Simulation summary

With r²SCAN, we obtain for As replacing Si at the (112)[1-10] STGB in C11b MoSi2 (solute replacing Si at 2.8 Å from the GB plane, coverage of 1 atom per 0.82 nm²) (remark: not checked against measurements) an E_seg relative to a substitutional site in bulk MoSi2 (negative if bound) of -0.19 eV.